Calculated properties

| crystal | symmetry | case | functional | V/N [A^3/atom] |
|---|---|---|---|---|
| tetragonal Br4Cl2Cs2Ti | I4/mmm | - | DFT (r2SCAN) | 33.7 |
| Ti7Te | Fm-3m | at 6 GPa | DFT (r2SCAN) | 16.7 |